{"compound": "amorphous As37Se34Te29", "method": "r²SCAN+rVV10", "remark": "a learned potential made the glass", "mean Born effective charge (BEC) on arsenic atoms [e]": 1.48, "mean Born effective charge (BEC) on selenium atoms [e]": -1.28, "mean Born effective charge (BEC) on tellurium atoms [e]": -0.40}
{"compound": "amorphous La57Ti43 oxide", "method": "r²SCAN+rVV10", "remark": "a learned potential made the glass; this method failed its lab check; its conductivities tend to be low", "600 K thermal conductivity by the Allen-Feldman (AF) method [W m-1 K-1]": 0.882}